Calculated properties

* rhombohedral cesium potassium indium fluoride (CsK2In3F12) (R-3m, No. 166): DFT (r2SCAN) electrons per atom (filled shells, In 5p) 0.5, band centre from the valence band top (filled shells, In 5p) -2.48 eV, electrons per atom (filled shells, F 2p) 5.7, band centre from the valence band top (filled shells, F 2p) -1.20 eV
* monoclinic C11H20N2O2 (Pc, No. 7): r2SCAN+rVV10 electrons per atom (filled shells, C 2p) 2.9, band centre from the valence band top (filled shells, C 2p) -3.92 eV, electrons per atom (filled shells, H 1s) 0.7, band centre from the valence band top (filled shells, H 1s) -4.27 eV, electrons per atom (filled shells, O 2p) 4.7, band centre from the valence band top (filled shells, O 2p) -2.73 eV
* Ni3CoSe2S2 (Cmm2): DFT (r2SCAN) electrons per atom (filled shells, Ni 3d) 8.7, band centre from the Fermi level (filled shells, Ni 3d) -2.15 eV, electrons per atom (filled shells, Co 3d) 7.7, band centre from the Fermi level (filled shells, Co 3d) -2.94 eV, electrons per atom (filled shells, Se 4p) 4.5, band centre from the Fermi level (filled shells, Se 4p) -4.15 eV
* InHf2Te4 (P2/m): r2SCAN+rVV10 electrons per atom (filled shells, Te 5p) 4.4, band centre from the Fermi level (filled shells, Te 5p) -3.61 eV